{"compound": "Au₂NSr₄", "space_group": "I4/mmm, No. 139", "system": "(001) face, 15.7 Å film", "method": "HISS", "theoretical band gap [eV]": 0.00}
{"compound": "Nb4CrN5", "space_group": "I4/m", "system": "(001) surface, 8.6 Å film", "method": "HSE06 hybrid DFT", "density of states within about 0.2 eV of the Fermi level [states/eV per atom]": 0.235, "spin polarisation near the Fermi level [%]": -6.05, "largest spin moment on one atom [μB]": 3.285}
{"compound": "Co₃Pd₂", "space_group": "P6̄m2, No. 187", "method": "PBEsol+DMFT", "largest lasting moment of a d shell in the paramagnet [μB]": 1.732, "largest instantaneous moment of a d shell [μB]": 1.958}
{"compound": "Au₃In₄", "space_group": "I4̄3d, No. 220", "system": "neutral In on the Au site (In_Au), 28-atom cell, Au-rich", "method": "vdW-DF-C09", "remark": "doubtful: it includes the strain energy of another functional's geometry", "formation energy [eV]": 0.84}
{"compound": "ScSbO4", "space_group": "I41md", "system": "neutral Sc vacancy, 24-atom cell, from the pure elements", "method": "MS-B86bl", "remark": "doubtful: it includes the strain energy of another functional's geometry", "formation energy [eV]": 13.98}
{"compound": "Al₂As₃In₆P₅", "space_group": "P1, No. 1", "system": "Si incorporated on the Al sublattice (Si_Al) (next to 2 As and 2 P), 1 in 4", "method": "DFT-LDA", "remark": "doubtful: it includes the strain energy of another functional's geometry", "substitution energy [eV]": 1.63}
{"compound": "YAlO3", "space_group": "Pnma", "system": "Ge substituting for Al, 1 in 8", "method": "TASK", "net spin moment of the cell [μB]": 1, "largest spin moment on one atom [μB]": 0.477}
{"compound": "PRuSe", "space_group": "P2₁/c, No. 14", "system": "(010) face, 5.9 Å film", "method": "HSE06 hybrid DFT", "remark": "doubtful: it includes the strain energy of another functional's geometry", "surface energy [J/m2]": 1.27}
{"compound": "InMg₂SnSr", "space_group": "I4mm, No. 107", "system": "(100) face, 4.7 Å film", "method": "AM05", "work function [eV]": 2.89}
{"compound": "Ba2V2O7", "space_group": "P-1", "system": "Ti substituting for V (5-fold site), 1 in 8", "method": "HSE06 hybrid DFT", "theoretical widest gap near the Fermi level [eV]": 2.348, "theoretical gap between filled and empty levels [eV]": 2.348, "net spin moment of the cell [μB]": 1, "largest spin moment on one atom [μB]": 0.765}
{"compound": "AlBiCa₂O₆", "space_group": "P2₁/c, No. 14", "method": "HSE06 hybrid DFT", "volume [Å³/atom]": 11.6}
{"compound": "MoNb₂W", "space_group": "P4/mmm, No. 123", "system": "(110) face, 4.5 Å film", "method": "r2SCAN meta-GGA", "mean distance to the nearest neighbour [Å]": 2.646, "distance between the film's outermost nuclei [Å]": 2.224, "shortest distance between two atoms [Å]": 2.641}
{"compound": "InGaS2", "space_group": "I4/mcm", "system": "neutral S vacancy, 32-atom cell", "method": "r2SCAN-L", "density of states within about 0.4 eV of the Fermi level [states/eV per atom]": 0.106}
{"compound": "rock-salt SnTe", "system": "Rh incorporated on the Sn sublattice (Rh_Sn), 1 in 16", "method": "r2SCAN meta-GGA", "remark": "doubtful", "net spin moment of the cell [μB]": 0.999}
{"compound": "Ge₂Sc₂Te₅", "space_group": "Cm, No. 8", "method": "PET-MAD-S 1.6 (machine-learned potential)", "volume [Å³/atom]": 29.4}
{"compound": "MgPb₄Se₅", "space_group": "C2/m, No. 12", "system": "(100) face, 18.3 Å film", "method": "PET-OMAD-S (machine-learned potential)", "surface energy [J/m2]": 0.43}